DFT (r2SCAN) gives CsSnSbF6 in P3 a ⟨V_Bader⟩(Cs) of 37.7 Å³, a ⟨V_Bader⟩(Sn) of 26.5 Å³, a ⟨V_Bader⟩(Sb) of 20.0 Å³ and a ⟨V_Bader⟩(F) of 16.8 Å³.

r2SCAN+U gives SrCoAs2O7 in P21/c a ⟨V_Bader⟩(Sr) of 17.1 Å³, a ⟨V_Bader⟩(Co) of 10.8 Å³, a ⟨V_Bader⟩(As) of 7.5 Å³ and a ⟨V_Bader⟩(O) of 15.5 Å³.

DFT (r2SCAN) predicts that ScV6Sn4 in R-3m has a ⟨V_Bader⟩(Sc) of 12.2 Å³, a ⟨V_Bader⟩(V) of 13.1 Å³ and a ⟨V_Bader⟩(Sn) of 25.4 Å³.

DFT (r2SCAN) predicts that Y3ScIr4 in P4/mmm has a ⟨V_Bader⟩(Y) of 13.5 Å³, a ⟨V_Bader⟩(Sc) of 9.8 Å³ and a ⟨V_Bader⟩(Ir) of 25.5 Å³.

DFT (r2SCAN) gives YRh5 in P6/mmm a ⟨V_Bader⟩(Y) of 14.8 Å³ and a ⟨V_Bader⟩(Rh) of 17.0 Å³.

r2SCAN+rVV10 gives PdC6N4H8Cl2 in P-1 a ⟨V_Bader⟩(Pd) of 18.1 Å³, a ⟨V_Bader⟩(C) of 10.9 Å³, a ⟨V_Bader⟩(N) of 11.4 Å³, a ⟨V_Bader⟩(H) of 5.1 Å³ and a ⟨V_Bader⟩(Cl) of 29.3 Å³.

DFT (r2SCAN) predicts that Ca4Ag5Ge3 in Cm has a ⟨V_Bader⟩(Ca) of 14.3 Å³, a ⟨V_Bader⟩(Ag) of 25.5 Å³ and a ⟨V_Bader⟩(Ge) of 25.8 Å³.

DFT (r2SCAN) gives LaGeSi in Imma a ⟨V_Bader⟩(La) of 23.1 Å³, a ⟨V_Bader⟩(Ge) of 23.7 Å³ and a ⟨V_Bader⟩(Si) of 21.9 Å³.

DFT (r2SCAN) predicts that V2Mo2Cr in Cmcm has a ⟨V_Bader⟩(V) of 11.2 Å³, a ⟨V_Bader⟩(Mo) of 17.2 Å³ and a ⟨V_Bader⟩(Cr) of 13.1 Å³.

DFT (r2SCAN) gives SrMgAg2Sn2 in P-3m1 a ⟨V_Bader⟩(Sr) of 21.1 Å³, a ⟨V_Bader⟩(Mg) of 6.8 Å³, a ⟨V_Bader⟩(Ag) of 26.4 Å³ and a ⟨V_Bader⟩(Sn) of 33.7 Å³.

DFT (r2SCAN) predicts that La2Pd4ZnP3 in P-4m2 has a ⟨V_Bader⟩(La) of 20.7 Å³, a ⟨V_Bader⟩(Pd) of 18.0 Å³, a ⟨V_Bader⟩(Zn) of 13.4 Å³ and a ⟨V_Bader⟩(P) of 18.0 Å³.

DFT (r2SCAN) gives TmPdZn in P-62m a ⟨V_Bader⟩(Tm) of 15.6 Å³, a ⟨V_Bader⟩(Pd) of 23.5 Å³ and a ⟨V_Bader⟩(Zn) of 17.1 Å³.